First-principles data

When the (C$_{\mathrm{O}}$–Si$_{\mathrm{Zr}}$) defect complex in monoclinic zirconium oxide in P2$_{1}$/c, monoclinic is calculated with PBE0, the trap level E$_{t}$ − E$_{v}$ (4+/3+) is 3.16 eV, the trap level E$_{t}$ − E$_{v}$ (3+/2+) is 3.20 eV and the trap level E$_{t}$ − E$_{v}$ (2+/2-) is 3.83 eV.
We ran hybrid DFT (HSE06) on the point defect v$_{\mathrm{K}}$ in KAuS$_{5}$ in Ibam, orthorhombic (4d site at (0.5, 0, 0)) and found that its trap level E$_{t}$ − E$_{v}$ (0/-) is 0.39 eV and its trap depth E$_{c}$ − E$_{t}$ (0/-) is 2.23 eV.
When a dilute As solute in LuPt$_{2}$Si in Pnma, orthorhombic is calculated with DFT (r2SCAN) (remark: it replaces Si; with a chemical potential of -1.17 eV for the replaced atom), the solution energy E$_{sol}$ (elemental solute reference) is -0.26 eV.
When the (130) surface of CaFe$_{4}$O$_{6}$ in Cmcm, orthorhombic (terminated by a half-occupied layer of CaO, with O beneath, from the bulk band edges) is calculated with r2SCAN+U, the valence band maximum below the vacuum level is 3.62 eV.
We ran r2SCAN+U on the (10$\bar{1}$) surface of BaMn$_{3}$(P$_{2}$O$_{7}$)$_{2}$ in P2$_{1}$/c, monoclinic (terminated by a half-occupied layer of O, with Mn, a half-occupied layer of O, a half-occupied layer of O, P, a half-occupied layer of O and O beneath) and found that its atom-projected moment m of the Mn atoms closest to the surface is 3.91 μ_B.
We ran DD-RSH-CAM on the point defect Sn$_{\mathrm{Ga}}$ in MgGa$_{2}$SnAs$_{4}$ in I$\bar{4}$2m, tetragonal and found that its trap level E$_{t}$ − E$_{v}$ (+/0) is 1.32 eV and its trap depth E$_{c}$ − E$_{t}$ (+/0) is 0.00 eV.
We ran r2SCAN with HSE06 band edges on the point defect Te$_{\mathrm{S}}$ in Cu$_{3}$VTe$_{3}$S in R3m, rhombohedral (optimal growth conditions for forming the defect) and found that its defect formation energy of the 0 charge state for E$_{F}$ at the valence band edge is 0.02 eV.
We ran r2SCAN with HSE06 band edges on the point defect Ga$_{\mathrm{In}}$ in bixbyite indium sesquioxide (Wyckoff site 8a, (x, y, z) = (0, 0, 0), atomic chemical potentials minimizing the defect formation energy) (remark: further charges may be stable) and found that its defect formation energy of the 0 charge state for E$_{F}$ at the valence band edge is 0.38 eV.